Calculated properties

## Co(BF4)F (C2/c)
r2SCAN+U results
density: 3.06 g/cm³
energy above competing phases: -19 meV/atom

## monoclinic LiCoFeO$_{4}$ (Cm)
DFT-r2SCAN results
density: 4.70 g/cm³
energy above competing phases: 50 meV/atom
cohesive energy: 4.77 eV/atom

## BaAuSb (P63/mmc)
DFT-HSE06 results
density: 8.10 g/cm³
energy above competing phases: -130 meV/atom

## orthorhombic NaHgSBr (Pmma)
DFT-PBE results
density: 4.85 g/cm³
energy above competing phases: 31 meV/atom
cohesive energy: 2.26 eV/atom

## FeCrO3 (Cmc21)
r2SCAN+U results
density: 4.94 g/cm³
energy above competing phases: 48 meV/atom
lab value: FeCrO3 (R-3c): density = 5 g/cm³

## wurtzite MgO
DFT-r2SCAN results
density: 2.84 g/cm³
cohesive energy: 5.13 eV/atom
lab value: MgO (Fm-3m): cohesive energy = 1000 kJ/mol (enthalpy of atomization); MgO (periclase, Fm-3m): density = 3.6 g/cm³ (specific gravity)

## orthorhombic BaBiO$_{2}$Br (Cmcm)
DFT-PBE results
density: 6.29 g/cm³
energy above competing phases: -82 meV/atom
cohesive energy: 4.35 eV/atom

## orthorhombic RbNaCdSe$_{2}$ (Pnma)
r2SCAN+rVV10 results
density: 4.32 g/cm³
energy above competing phases: 1 meV/atom
cohesive energy: 2.87 eV/atom

## tetragonal LaOsGe$_{3}$ (I4mm)
DFT-r2SCAN results
density: 9.00 g/cm³
energy above competing phases: -68 meV/atom
cohesive energy: 5.30 eV/atom
states at Fermi level: 0.38 per eV per atom

## orthorhombic CaCo$_{3}$O$_{4}$ (Pnma)
r2SCAN+U results
density: 4.48 g/cm³

## hexagonal LiB (P6/mmm)
DFT-r2SCAN results
density: 1.18 g/cm³
cohesive energy: 4.07 eV/atom
states at Fermi level: 0.19 per eV per atom

## Sc2InCl5F2 (C2/m)
r2SCAN+rVV10 results
density: 2.86 g/cm³
energy above competing phases: 28 meV/atom
cohesive energy: 4.60 eV/atom

## tetragonal KB$_{2}$F$_{7}$ (P$\bar{4}$2$_{1}$m)
DFT-PBE results
density: 2.15 g/cm³
energy above competing phases: 17 meV/atom
cohesive energy: 5.07 eV/atom

## valentinite (Sb$_{2}$O$_{3}$)
r2SCAN+D4 results
density: 5.86 g/cm³
energy above competing phases: -39 meV/atom
lab value: density = 5.67 g/cm³ (orthorhombic (valentinite), 298 K)

## rhombohedral MnBO$_{3}$ (R$\bar{3}$)
DFT-r2SCAN results
density: 4.20 g/cm³
energy above competing phases: 11 meV/atom
cohesive energy: 5.90 eV/atom

## orthorhombic BaEu$_{2}$Au$_{2}$As$_{2}$ (Immm)
DFT-PBE results
density: 8.55 g/cm³
energy above competing phases: 61 meV/atom
cohesive energy: 3.52 eV/atom
states at Fermi level: 0.72 per eV per atom

## orthorhombic GdRh$_{3}$Si$_{2}$ (Imma)
DFT-PBE results
density: 8.96 g/cm³
energy above competing phases: -36 meV/atom
cohesive energy: 6.06 eV/atom
states at Fermi level: 0.16 per eV per atom

## monoclinic Lu$_{4}$Ta$_{2}$O$_{11}$ (C2/m)
DFT-PBE results
density: 9.86 g/cm³
energy above competing phases: 56 meV/atom
cohesive energy: 7.21 eV/atom

## CeNi5Si3 (Cmcm)
DFT-r2SCAN results
density: 6.96 g/cm³
cohesive energy: 5.27 eV/atom
states at Fermi level: 0.48 per eV per atom

## hexagonal IrPt$_{2}$B$_{2}$ (P6$_{3}$/mmc)
DFT (LDA) results
density: 17.26 g/cm³
states at Fermi level: 0.44 per eV per atom

## tetragonal CsNaTe (P4/nmm)
DFT-r2SCAN results
density: 3.86 g/cm³
energy above competing phases: -51 meV/atom
cohesive energy: 2.58 eV/atom

## rhombohedral Li$_{4}$CaP$_{2}$ (R$\bar{3}$m)
DFT-r2SCAN results
density: 1.86 g/cm³
energy above competing phases: 4 meV/atom
cohesive energy: 3.13 eV/atom

## α-AlAsO$_{4}$
DFT-r2SCAN results
density: 3.34 g/cm³
energy above competing phases: -91 meV/atom
cohesive energy: 5.15 eV/atom
lab value: density = 3.25 g/cm³ (trigonal, 298 K)

## monoclinic NaInI$_{4}$ (P2$_{1}$/c)
r2SCAN+rVV10 results
density: 4.36 g/cm³
energy above competing phases: 0 meV/atom
cohesive energy: 2.50 eV/atom